Formula & Symmetry & Case & Theory & Remark & Result \\
\hline
GaAl7N8 & Cm & Ta on Ga's site, an ordered alloy & DD-RSH-CAM & - & nearest-neighbour Ta–N distance, charge state -1 1.94 Å; displacement of Ta from the lattice site in charge state -1 0.30 Å \\
ordered Sc0.125Al0.875N & Cm & tantalum substituting for aluminum, an ordered alloy, on the 2a site with 4 N neighbours at a mean 1.91 Å & r2SCAN & - & nearest-neighbour Ta–N distance, charge state +1 2.00 Å; displacement of Ta from the lattice site in charge state +1 0.22 Å; nearest-neighbour Ta–N distance, charge state -2 1.95 Å; displacement of Ta from the lattice site in charge state -2 0.37 Å \\
wurtzite GaN & P63mc & interstitial Ta & DD-RSH-CAM & the guest may have taken a host atom's site & nearest-neighbour Ta–N distance, charge state +3 1.95 Å; nearest-neighbour Ta–N distance, charge state +2 1.98 Å \\
beta-Si3N4 & P63/m & tantalum interstitial & DD-RSH-CAM & - & nearest-neighbour Ta–N distance, charge state +4 2.23 Å; nearest-neighbour Ta–N distance, charge state +3 2.34 Å; nearest-neighbour Ta–N distance, charge state +2 2.37 Å; nearest-neighbour Ta–N distance, charge state +1 2.40 Å; nearest-neighbour Ta–N distance, charge state 0 2.43 Å; nearest-neighbour Ta–N distance, charge state -1 2.46 Å \\
ordered In0.125Al0.875N & Cm & tantalum interstitial, an ordered alloy & r2SCAN & this charge state isn't settled & nearest-neighbour Ta–N distance, charge state +5 1.98 Å; nearest-neighbour Ta–N distance, charge state +4 1.91 Å; nearest-neighbour Ta–N distance, charge state +3 2.06 Å; nearest-neighbour Ta–N distance, charge state +2 2.08 Å; nearest-neighbour Ta–N distance, charge state +1 2.04 Å; nearest-neighbour Ta–N distance, charge state 0 2.07 Å \\